| crystal | case | functional | remark | IR intensity per cell summed over both in-plane directions [km/mol] |
|---|---|---|---|---|
| amorphous SiO₂ surface model (OH coverage = 4.1 nm⁻²) | band of the Si-O stretch of OH bonded to Si (mixed with the motion of the slab's own bonds; one mode per cell) at the reacting site after the step O-H* + O-SiCl3* → (O)2SiCl2* + HCl (earlier: SiCl4 binds at O-H and loses Cl as HCl), 1.5 nm² cell | GGA-PBEsol | not checked against measurements; one small patch, and a learned potential made the glass; the product may have lower forms; rough, from few k-points | 310 |